SCAN run on C10H24N2NiO6 (space group C2), at 2 GPa finished: net magnetic moment μ = 0.05 μB per atom